compound	symmetry	system	functional	remark	result	experiment
PbFCl-type SmOCl	-	-	r²SCAN	-	mass per unit volume 6.24 g/cm3; formation energy ΔEcp relative to the most competing phases -173 meV atom⁻¹	-
K5AlTe4	Pmmn	-	r2SCAN+rVV10	-	mass per unit volume 2.76 g/cm3; formation energy ΔEcp relative to the most competing phases 71 meV atom⁻¹; cohesive energy per atom 2.91 eV per atom	-
Sc2Co4BeSi (scandium cobalt beryllium silicide)	No. 166	-	GGA-PBE	-	total magnetic moment per atom 0.0 Bohr magnetons per atom	-
Ba2NiCoO6 (barium nickel cobalt oxide)	No. 51	-	r²SCAN	the magnetic order is undecided	maximum local magnetic moment 0.77 μ_B; magnetic polarization J 0.09 T; modulus of the electron spin polarization P(EF) 100 %; ferromagnetic stabilization energy relative to the lowest competing magnetic order 3 meV per magnetic atom	-
MgFeMo2O8	P2/c	-	r2SCAN+U	-	mass per unit volume 5.03 g/cm3	-
K-Au-Bi compound KAu2Bi	No. 59	-	r²SCAN	-	enthalpy of formation -0.3 eV per atom	-
Ga2HfO4 (gallium hafnium oxide)	No. 10	compare: mixture	BEEF-vdW	-	energy of formation ΔEf at the BEEF-vdW level -2.370 eV per atom; BEEF-vdW ensemble spread in E_form 0.221 eV per atom; spread of ΔE = E − E(competing-phase mixture) 24 meV atom⁻¹; fraction of the ensemble in which it is lower in energy than the mixture of competing phases 60 %	-
Rh3P2	P-4m2	-	r²SCAN	-	calculated band gap 0.0 eV	-
VCrLiO4F	No. 2	-	r2SCAN+U	-	atomic volume 12 Å³/atom	-
HfIr2Sn2Sb (hafnium iridium tin antimonide)	No. 115	-	r²SCAN	-	enthalpy of formation -0.7 eV per atom	-
CoPdP6 (cobalt palladium phosphide)	No. 12	-	r²SCAN	-	bulk modulus K 137 GPa	-
ZnCu2SiS4	No. 31	-	r2SCANh	-	calculated band gap 2.5 eV	band gap 3.25 eV (orthorhombic, wurtzite-derived)